Calculated properties

NbAu4 in I4/mmm by r2SCAN meta-GGA -> interband imaginary permittivity ε″ at 3 eV 15, interband imaginary permittivity ε″ at 5 eV 5.3
PtSeCl in P42/mmc by r2SCAN meta-GGA -> interband imaginary permittivity ε″ at 0.5 eV 2.5, interband imaginary permittivity ε″ at 0.75 eV 0.68, interband imaginary permittivity ε″ at 1 eV 0.54, interband imaginary permittivity ε″ at 1.25 eV 0.38, interband imaginary permittivity ε″ at 1.5 eV 0.26, interband imaginary permittivity ε″ at 2 eV 0.32
Pd8Zn2P in P4/mmm by r2SCAN meta-GGA -> interband imaginary permittivity ε″ at 3 eV 12, interband imaginary permittivity ε″ at 5 eV 5.2
Y4CuGa3 in P4/mmm by r2SCAN meta-GGA -> interband imaginary permittivity ε″ at 3 eV 15, interband imaginary permittivity ε″ at 5 eV 6.3